[DFT-PBEsol] V₂AlN (R3̄m) (remark: without LO-TO splitting): top zone-centre optical mode = 668 cm^-1